First-principles data

| Formula | Space group | Case | Functional | Result |
|---|---|---|---|---|
| hexagonal ZrAuGa | No. 187 | - | GGA-PBEsol | mean density of states in a window of roughly ±0.4 eV centred on EF 0.410 states/eV per atom |
| monoclinic Sc3BiSbTe | No. 15 | - | DFT-LDA | mean density of states in a window of roughly ±0.4 eV centred on EF 0.433 states/eV per atom; Sc3Sb2Te–Sc3Bi2Te mixing energy (Immm endmembers as reference) 0.158 meV atom⁻¹ |
| monoclinic SrPdAuSiGe | No. 5 | - | GGA-PBEsol | mean density of states in a window of roughly ±0.4 eV centred on EF 0.446 states/eV per atom; ω_max(Γ) of the simulation cell 307.7 cm^-1; SrPdAuSi2–SrPdAuGe2 mixing energy (I-4m2 endmembers as reference) -1.163 meV atom⁻¹ |
| TiSn3S6Te2 | P3m1 | -4.5% uniaxial strain along [11-20] | rVV10 | mean density of states in a window of roughly ±0.4 eV centred on EF 0.348 states/eV per atom; strain-induced change in total energy 10.18 meV atom⁻¹; uniaxial normal stress (compression negative) -3.006 GPa |
| hexagonal ScPdSi | No. 187 | - | LDA (VWN) | mean density of states in a window of roughly ±0.4 eV centred on EF 0.437 states/eV per atom |
| monoclinic NbV2Mo | No. 5 | - | HSE | mean density of states in a window of roughly ±0.4 eV centred on EF 0.839 states/eV per atom; V3Mo–Nb3Mo mixing energy (Immm endmembers as reference) 51.23 meV atom⁻¹ |
| SnPtS2SeTe | Cm | - | vdW-DF3-opt1 | mean density of states in a window of roughly ±0.4 eV centred on EF 0.152 states/eV per atom; Pt2S2SeTe–Sn2S2SeTe mixing energy (Cm endmembers as reference) -35.70 meV atom⁻¹ |
| monoclinic Hf3TaPd2Si4 | No. 8 | - | HSE | mean density of states in a window of roughly ±0.4 eV centred on EF 0.365 states/eV per atom; Hf2PdSi2–Ta2PdSi2 mixing energy (Immm endmembers as reference) -2.786 meV atom⁻¹ |
| hexagonal SrSi2 (strontium disilicide) | No. 194 | - | GGA-PBEsol | mean density of states in a window of roughly ±0.4 eV centred on EF 0.385 states/eV per atom; Hill-averaged shear modulus GH 27.24 GPa; Hill Young's modulus EH 70.80 GPa; C11 105.7 GPa; C12 63.82 GPa; C13 45.40 GPa |
| orthorhombic Ti6Cd2Cu | No. 69 | - | AM05 | mean density of states in a window of roughly ±0.4 eV centred on EF 0.890 states/eV per atom |
| orthorhombic TaCoNi2 | No. 69 | - | DFT-LDA | mean density of states in a window of roughly ±0.4 eV centred on EF 1.096 states/eV per atom |
| trigonal TiTaNbC3 | No. 164 | - | r²SCAN+rVV10 | mean density of states in a window of roughly ±0.4 eV centred on EF 0.304 states/eV per atom |